Computed values

Task: estimate the r2SCAN+rVV10 result for a van der Waals heterostructure of monolayer BN on polar monolayer Al2Se3 (α-In2Se3 structure) (√7×√7 on √3×√3 cells, rotated by 11°, the polar layer strained to fit, the polar layer's dipole away from BN, which lies on its sixfold side) (remark: not checked against measurements).
Answer: BN VBM vs. vacuum below the polar layer -4.301 eV

Q: What does HISS give for the point defect P_O in bixbyite indium oxide [Ia-3] (total spin moment of 1 μB in the +4 charge state and 0 μB in the +3 charge state) (remark: it has rearranged away from the named sites; one charge is never the lowest (negative U))?
A: The ΔQ in the one-dimensional configuration coordinate diagram (+4/+3) is 8.97 amu^½ Å and the largest atom displacement on changing charge state, +4/+3 is 0.74 Å.

Q: What does RPBE//rev-vdW-DF2 give for SiFI3* -> SiFI2* + I* on IrSi(011) with Si termination, in the b < a < c setting (remark: no saddle, as the path falls straight to the products; the top lies below the separated reactants or products)?
A: The energy of the highest point on the proposed path relative to the gas-phase reactant is 0.34 eV.

Q: What does r2SCAN+rVV10//rev-vdW-DF2 give for atomic Cl adsorbed on Si-terminated tetragonal MoSi2(112) precovered with 4.0 N(CH3)2 per nm² (1.24 nm² of surface per periodic cell) (remark: the same calculation in rev-vdW-DF2 missed its lab check on clean surfaces)?
A: The adsorption energy, with more negative values meaning stronger binding is -3.66 eV and the coverage-induced change in adsorption energy from the clean surface (positive if weaker) is 0.22 eV.

Task: estimate the HISS result for hydrogen interstitial near the interface between orthorhombic Hf0.5Zr0.5O2(100) and amorphous SiO2 (4.1 Å into the orthorhombic Hf0.5Zr0.5O2 from interface 1, bonded to 1 O at charge +1, bonded to 1 Hf + 1 Zr at charge -1, Fermi level at the VBM of orthorhombic Hf0.5Zr0.5O2, against H2 molecules) (remark: one site in one model; not checked against measurements).
Answer: E_form(q = +1) -3.34 eV and E_form(q = -1) 5.79 eV

Q: What does DFT-PBEsol give for the band of the umbrella of BH3 bonded to Si (one mode per cell) at the reacting site after the step B2H6(g) → BH3* + BH3(g) (at an adatom and the nearest rest atom (bare Si and bare Si)) on clean Si(111)-2×2 with adatoms (cell covering 1.5 square nanometres) (remark: the product may have lower forms)?
A: The vibrational frequency in the harmonic approximation is 903 cm^-1.

Task: estimate the spin-polarized r2SCAN+rVV10 on geometries relaxed without spin result for a wurtzite Al0.67Sc0.33N(0001) film sandwiched between two Pt(111) electrodes under short-circuit boundary conditions (8 cation planes thick, ordered alloy with zigzag chains of the rarer cation, fcc Pt strained to fit the film, abrupt single-domain model, with Si in place of all the outermost cations at its top interface, at the top electrode) (remark: the same calculation in r2SCAN+rVV10 missed its lab check; an electrode reconstructed; includes any change in the interface's bonding).
Answer: change in electron Schottky barrier height on polarization reversal (P away from minus toward the electrode) -0.70 eV

Q: What does r2SCAN with semicore states give for a Ga atom (bonded to 5 O at 1.84 to 2.18 Å) in amorphous In-Ga-Zn oxide (In:Ga:Zn = 2:3:1) (defect-free, quenched sample 1) (remark: such values missed their lab check; a learned potential made the glass)?
A: The quadrupole interaction constant C_Q of the ⁷¹Ga nucleus is -18.4 MHz.